First-principles data

gas-phase dissociative electron attachment e⁻ + AlH2(iPr) → AlH2 + iPr⁻ by ωB97M-V//ωB97X-D3(BJ) (remark: not checked against measurements) → thermochemical threshold energy at 0 K 3.38 eV
the gas-phase dissociative ionization e⁻ + HfCp(OH) → HfCp⁺ + OH + 2 e⁻ by B2GP-PLYP-D3(BJ)//ωB97X-D3(BJ) (remark: not checked against measurements; a ground state's spin is unsure) → thermochemical threshold energy at 0 K 11.72 eV
the gas-phase dissociative ionization e⁻ + CoCl2(C2H4) → CoCl(C2H4)⁺ + Cl + 2 e⁻ by CCSD(T)//ωB97X-D3(BJ) (remark: not checked against measurements) → thermochemical threshold energy at 0 K 11.24 eV
gas-phase dissociative electron attachment e⁻ + InBr3(NHMe2) → InBr3⁻ + HNMe2 by B2GP-PLYP-D3(BJ)//ωB97X-D3(BJ) (remark: not checked against measurements) → thermochemical threshold energy at 0 K -0.93 eV
gas-phase dissociative ionization e⁻ + SnCl2(NCMe) → SnCl(NCMe) + Cl⁺ + 2 e⁻, NCMe: acetonitrile by r²SCAN-D4//ωB97X-D3(BJ) (remark: not checked against measurements) → thermochemical threshold energy at 0 K 17.10 eV
gas-phase dissociative ionization e⁻ + Hthd → (CH3)3CC(O)CHC(OH)C(CH2)(CH3)2 + H⁺ + 2 e⁻, parent molecule: 2,2,6,6-tetramethyl-3,5-heptanedione (enol) by PBE0-D3(BJ)//ωB97X-D3(BJ) → thermochemical threshold energy at 0 K 17.82 eV
gas-phase dipolar dissociation e⁻ + MnI(CO)₅ → MnI(CO)₄⁻ + CO⁺ + e⁻ by ωB97M-V//ωB97X-D3(BJ) (remark: not checked against measurements) → thermochemical threshold energy at 0 K 13.13 eV
gas-phase dissociative ionization e⁻ + Hhfac → CF3CCHC(O)CF3⁺ (rearranged) + OH + 2 e⁻, parent molecule: hexafluoroacetylacetone (enol) by B2GP-PLYP-D3(BJ)//ωB97X-D3(BJ) (remark: this method's mean absolute error is over its lab check's limit) → thermochemical threshold energy at 0 K 13.56 eV
the gas-phase ion-pair formation e⁻ + AlH2(tBu) → AlH(tBu)⁺ + H⁻ + e⁻ by B2GP-PLYP-D3(BJ)//ωB97X-D3(BJ) (remark: not checked against measurements) → thermochemical threshold energy at 0 K 9.31 eV
the gas-phase dissociative electron attachment e⁻ + SiHClI → SiHI⁻ + Cl by ωB97M-V//ωB97X-D3(BJ) (remark: not checked against measurements) → thermochemical threshold energy at 0 K 1.83 eV
the gas-phase dissociative ionization e⁻ + AsH2(iPr) → AsH(iPr) + H⁺ + 2 e⁻ by B2GP-PLYP-D3(BJ)//ωB97X-D3(BJ) (remark: not checked against measurements) → thermochemical threshold energy at 0 K 16.58 eV
capture of a free electron by vapor-phase Ta(OH)₂ with dissociation to Ta(OH)⁻ + OH by CCSD(T)//ωB97X-D3(BJ) (remark: not checked against measurements; a ground state's spin is unsure) → thermochemical threshold energy at 0 K 5.33 eV